Simulation summary

Cu3NbTe3Se [R3m] by r2SCAN + SOC (remark: The undoped crystal's own electrons and holes change the coefficient by 10 μV/K or more up to 10¹⁸ per cm³ at 900 K, and the second set's often at heavier doping and lower temperature too. Those values hang on the gap, and on giving electrons and holes the same relaxation time. r2SCAN usually makes a gap too narrow. HSE06 gives these bands a gap of 1.40 eV) => intrinsic thermopower at 600 K 288 uV/K, intrinsic thermopower at 900 K 200 uV/K
BaY2Si2O7F2 [P-1, #2], T/K = 300 by r2SCAN => frequency below which phonons contribute 50% of κ_L in 100 nm grains 61 cm^-1, frequency below which phonons contribute 90% of κ_L in 100 nm grains 241 cm^-1